Computed values

monoclinic In$_8$BeSr$_3$I$_{32}$ (Cm) / optB86b-vdW / net magnetization: 0.00 μ_B/atom
rhombohedral Ta$_5$Hf$_4$KC$_8$Sb$_2$ (R-3m) / DFT (r2SCAN) / net magnetization: 0.00 μ_B/atom
tetragonal Ir$_2$KSb$_2$ (I4/mmm) / r2SCAN+rVV10 / net magnetization: 0.00 μ_B/atom
monoclinic Zn$_3$Ta$_8$ (C2/m) / DFT (r2SCAN) / net magnetization: 0.00 μ_B/atom
tetragonal Ni$_{20}$CsN$_4$ (P4/mmm) / DFT (r2SCAN) (remark: the magnetic order is undecided) / net magnetization: 0.34 μ_B/atom
cubic CaBaLiKH$_6$ (F-43m) / DFT (r2SCAN) / net magnetization: 0.00 μ_B/atom
rhombohedral Zr$_2$CN (R-3m) / DFT (r2SCAN) / net magnetization: 0.00 μ_B/atom
tetragonal MgAs$_2$O$_4$ (P4$_2$/mbc) / r2SCAN+U / net magnetization: 0.00 μ_B/atom
monoclinic SrCaSiO$_4$ (strontium calcium orthosilicate) (P2$_1$/c) / r2SCAN+rVV10 / net magnetization: 0.00 μ_B/atom
rhombohedral Nb$_3$BaO$_6$ (R32) / DFT (r2SCAN) / net magnetization: 0.00 μ_B/atom
monoclinic Hf$_6$C$_5$ (C2/m) / DFT (r2SCAN) / net magnetization: 0.00 μ_B/atom
trigonal Cu$_8$MgSc$_3$ (P3m1) / DFT (r2SCAN) / net magnetization: 0.00 μ_B/atom